## V₆CrOs₄Ru [Imm2, No. 44]
DFT (r2SCAN) results
density: 12.72 g/cm³
mean distance to the nearest neighbour: 2.546 Å
lattice constant a: 4.210 Å
lattice constant b: 5.977 Å
lattice constant c: 12.66 Å
mean distance from Ru to its 8 nearest neighbours: 2.611 Å

## Ti9Zn3CN2 [P-3m1]
DFT (r2SCAN) results
density: 5.330 g/cm³
mean distance to the nearest neighbour: 2.221 Å
lattice constant a: 5.811 Å
lattice constant c: 7.105 Å
mean distance from N to its 6 nearest neighbours: 2.049 Å
mean distance from C to its 6 nearest neighbours: 2.062 Å

## Ca₄AgAu₃Pb₈ [I-42m, No. 121]
DFT (r2SCAN) results
density: 9.862 g/cm³
mean distance to the nearest neighbour: 3.108 Å
lattice constant a: 6.688 Å
lattice constant c: 18.95 Å
mean distance from Ag to its 12 nearest neighbours: 3.172 Å
mean distance from Au to its 12 nearest neighbours: 3.161 Å

## Sr₆Te₄SSe [C2/m, No. 12]
hybrid DFT (HSE06) results
density: 4.576 g/cm³
mean distance to the nearest neighbour: 3.186 Å
lattice constant a: 7.995 Å
lattice constant b: 13.87 Å
lattice constant c: 7.994 Å
β of the conventional cell: 110.0 °

## Sc₂Ti₆AsP₃ [Amm2, No. 38]
DFT (r2SCAN) results
density: 4.720 g/cm³
mean distance to the nearest neighbour: 2.621 Å
lattice constant a: 5.204 Å
lattice constant b: 5.204 Å
lattice constant c: 14.16 Å
mean distance from As to its 9 nearest neighbours: 2.696 Å

## NiPtTe₁₀ [C2/m, No. 12]
DFT (r2SCAN) results
density: 7.170 g/cm³
mean distance to the nearest neighbour: 2.715 Å
lattice constant a: 10.41 Å
lattice constant b: 8.140 Å
lattice constant c: 9.823 Å
β of the conventional cell: 121.7 °

## FePd₄Co₄ [C2/m, No. 12]
DFT (PBEsol) results
density: 10.50 g/cm³
mean distance to the nearest neighbour: 2.512 Å
lattice constant a: 8.211 Å
lattice constant b: 3.719 Å
lattice constant c: 7.798 Å
β of the conventional cell: 107.6 °

## Mn₄Co₂SiGe [P-4m2, No. 115]
DFT (r2SCAN) results
remark: doubtful
density: 7.792 g/cm³
mean distance to the nearest neighbour: 2.465 Å
mean distance from Ge to its 8 nearest neighbours: 2.495 Å
mean distance from Si to its 8 nearest neighbours: 2.456 Å

## Al5InAs6 [P31m]
hybrid DFT (HSE06) results
density: 4.076 g/cm³
mean distance to the nearest neighbour: 2.471 Å
lattice constant a: 7.025 Å
lattice constant c: 6.666 Å
mean distance from In to its 4 nearest neighbours: 2.626 Å
mean distance from Al to its 4 nearest neighbours: 2.464 Å

## TiAu8 [I4/mmm]
DFT (r2SCAN) results
density: 17.23 g/cm³
mean distance to the nearest neighbour: 2.844 Å
lattice constant a: 8.892 Å
lattice constant c: 3.959 Å
mean distance from Au to its 12 nearest neighbours: 2.917 Å

## MgAg₂I₄ [I-42m, No. 121]
hybrid DFT (HSE06) results
density: 4.516 g/cm³
mean distance to the nearest neighbour: 2.778 Å
lattice constant a: 6.619 Å
lattice constant c: 12.55 Å
mean distance from Ag to its 4 nearest neighbours: 2.865 Å

## Sr₂Pb₂SiGe [Pmn2₁, No. 31]
DFT (r2SCAN) results
density: 6.537 g/cm³
mean distance to the nearest neighbour: 3.055 Å
lattice constant a: 4.603 Å
lattice constant b: 7.682 Å
lattice constant c: 9.918 Å
mean distance from Si to its 9 nearest neighbours: 3.243 Å

## CrNi5C2N2 [Cm]
DFT (PBEsol) results
density: 7.742 g/cm³
mean distance to the nearest neighbour: 1.923 Å
lattice constant a: 9.568 Å
lattice constant b: 2.685 Å
lattice constant c: 6.658 Å
β of the conventional cell: 94.46 °

## Ta₄BP [I422, No. 97]
DFT (r2SCAN) results
density: 14.57 g/cm³
mean distance to the nearest neighbour: 2.517 Å
mean distance from B to its 10 nearest neighbours: 2.523 Å
mean distance from P to its 10 nearest neighbours: 2.523 Å

## Cs₂Ru₄As₃P [Amm2, No. 38]
DFT (r2SCAN) results
density: 6.352 g/cm³
mean distance to the nearest neighbour: 2.601 Å
lattice constant a: 5.802 Å
lattice constant b: 5.801 Å
lattice constant c: 14.38 Å
mean distance from As to its 4 nearest neighbours: 2.416 Å

## Ti₅Al [Cmmm, No. 65]
DFT (r2SCAN) results
density: 4.375 g/cm³
mean distance to the nearest neighbour: 2.868 Å
lattice constant a: 4.070 Å
lattice constant b: 12.26 Å
lattice constant c: 4.053 Å
mean distance from Ti to its 8 nearest neighbours: 2.871 Å

## Mg2STe [I-42d]
DFT (PBEsol) results
density: 3.156 g/cm³
mean distance to the nearest neighbour: 2.543 Å
lattice constant a: 6.058 Å
lattice constant c: 11.95 Å
mean distance from Mg to its 2 nearest neighbours: 2.466 Å

## CuBSTe [I2₁2₁2₁, No. 24]
hybrid DFT (HSE06) results
density: 5.487 g/cm³
mean distance to the nearest neighbour: 2.144 Å
lattice constant a: 5.187 Å
lattice constant b: 5.662 Å
lattice constant c: 9.646 Å
mean distance from Te to its 2 nearest neighbours: 2.269 Å

## Ru3RhAl8 [Immm]
DFT (r2SCAN) results
density: 6.256 g/cm³
mean distance to the nearest neighbour: 2.579 Å
lattice constant a: 4.431 Å
lattice constant b: 8.411 Å
lattice constant c: 8.859 Å
mean distance from Ru to its 14 nearest neighbours: 2.781 Å

## ScAgTiSe₄ [Imma, No. 74]
DFT (r2SCAN) results
density: 5.142 g/cm³
mean distance to the nearest neighbour: 2.591 Å
lattice constant a: 7.643 Å
lattice constant b: 7.906 Å
lattice constant c: 11.04 Å
mean distance from Se to its 4 nearest neighbours: 2.630 Å

## Zr2Sn3PtSe6Te6 [Cm]
rVV10 results
density: 6.397 g/cm³
mean distance to the nearest neighbour: 2.806 Å
lattice constant a: 37.63 Å
lattice constant b: 3.998 Å
lattice constant c: 6.922 Å
β of the conventional cell: 100.4 °

## Ti₆Mo₂Al₃Co [Cmmm, No. 65]
DFT (r2SCAN) results
density: 5.490 g/cm³
mean distance to the nearest neighbour: 2.683 Å
lattice constant a: 4.506 Å
lattice constant b: 13.51 Å
lattice constant c: 6.152 Å
mean distance from Al to its 8 nearest neighbours: 2.784 Å

## Hf₂Ni₂BiSb [C2/m, No. 12]
r2SCAN+D3(BJ) results
density: 10.54 g/cm³
mean distance to the nearest neighbour: 2.573 Å
lattice constant a: 8.021 Å
lattice constant b: 6.390 Å
lattice constant c: 10.65 Å
β of the conventional cell: 111.7 °

## Ag₄Si₂SeSTe₄ [Cm, No. 8]
hybrid DFT (HSE06) results
density: 5.515 g/cm³
mean distance to the nearest neighbour: 2.468 Å
lattice constant a: 7.489 Å
lattice constant b: 13.22 Å
lattice constant c: 6.747 Å
β of the conventional cell: 91.14 °